Simulation summary

crystal & space group & method & κ_L along the highest-κ direction at 300 K (r2SCAN, BTE) [W/(m K)] & cutoff MFP giving half of the total lattice thermal conductivity at 300 K by the BTE with the r2SCAN meta-GGA [nm] & isotope-pure κ_ph at T = 300 K, averaged over directions (BTE, r2SCAN) [W/(m K)] \\
\hline
potassium magnesium carbonate & R-3m & r²SCAN & 2.89 & 5.2 & 2.42 \\
O3-NaScO2 & R-3m & r²SCAN & 15.41 & 15.8 & 12.59 \\